Computed values

| crystal | space group | case | theory | remark | result |
|---|---|---|---|---|---|
| tetragonal Ba2Co2O5 | I41/amd | - | DFT (r2SCAN) | - | net magnetic moment μ 0.00 μB/atom |
| orthorhombic Al2HfS5 | Cmc21 | - | r2SCAN+rVV10 | - | net magnetic moment μ 0.00 μB/atom |
| orthorhombic TaFe2As3 | Pmn21 | - | r2SCAN+rVV10 | - | formation enthalpy -0.27 eV atom⁻¹ |
| hexagonal Fe3As | P63/mmc | - | DFT (r2SCAN) | - | maximum local moment m_max 2.78 μB; magnetisation μ_0M 1.88 T; magnitude of the spin polarization at the Fermi level 37 %; magnetic energy difference ΔE = E_other − E_FM (lowest-energy other order) 58 meV per magnetic atom |
| cubic LiPd7 | Fm-3m | - | DFT (r2SCAN) | the magnetic order is undecided | net magnetic moment μ 0.20 μB/atom |
| orthorhombic Be2As2O7 | Cmmm | - | DFT (PBEsol) | - | bulk modulus B 172 GPa |
| Ag3B7O13Cl | F-43c | - | hybrid DFT (HSE06) | - | volume 9.7 Å3/atom |
| Ga7C | Fmm2 | - | DFT (r2SCAN) | - | formation enthalpy 0.04 eV atom⁻¹ |
| NiCoMoS4 | P3m1 | - | r2SCAN+rVV10 | - | volume 15.7 Å3/atom |
| monoclinic V3CoNi2Si3 | P21/c | (10-1) slab | DFT (r2SCAN) | - | specific surface energy 2.48 J m⁻² |
| cubic SrH2 | Fm-3m | - | DFT (r2SCAN) | - | calculated lowest direct bandgap 3.29 eV |
| orthorhombic Ti2RhCu2Ge2Si2 | Pnma | - | DFT (r2SCAN) | - | formation enthalpy -0.49 eV atom⁻¹ |
| triclinic Ge2WO5 | P1 | - | DFT (r2SCAN) | - | net magnetic moment μ 0.00 μB/atom |
| monoclinic Mg2CdBi2 | P2/m | - | r2SCAN+rVV10 | - | bulk modulus B 43 GPa |
| monoclinic CrP2O7 | P21 | - | r2SCAN+U | - | calculated band gap 0.62 eV |
| Ni2RhIn3 | Cmmm | - | r2SCAN with the coupling to phonons | - | Sommerfeld constant γ from r2SCAN 7.27 mJ/(mol K²) |